When thermal ALD of ZrAl3 on Al-terminated D023-ZrAl3(110) from ZrCpCl3, then AlCl3, then H2 (doses: 10 Pa for 2 s then 100 Pa for 10 s then 100 Pa for 10 s, with 5 s purges) is calculated with a mean-field microkinetic model on RPBE//rev-vdW-DF2 (worse than guessing on published processes) (remark: this model missed its lab check; the model has no sink for the precursor's carbon, so any that stays limits growth; no growth of ZrAl3; that may be false, as this functional puts deposition too far uphill), the net Al growth per cycle (100 °C) is 0.00 atoms/nm² and the net Zr growth per cycle (100 °C) is 0.00 atoms/nm². When thermal ALD of RuAl on Al/Ru-terminated RuAl(110) using Ru(acac)3 followed by AlH(CH3)2 (doses: 10 Pa for 2 s then 100 Pa for 10 s, with 5 s purges, acac: acetylacetonate) is calculated with a mean-field microkinetic model on optB88-vdW//rev-vdW-DF2 (worse than guessing on published processes) (remark: this model missed its lab check; the precursor already loosens a ligand as it lands; the model has no sink for the precursor's carbon, so any that stays limits growth; the cycles deposit an excess of the co-reactant's metal, with solid C favoured; the co-reactant alone keeps depositing its own metal), the net Al growth per cycle (400 °C) is 52 atoms/nm² and the net Ru growth per cycle (400 °C) is 0.00 atoms/nm².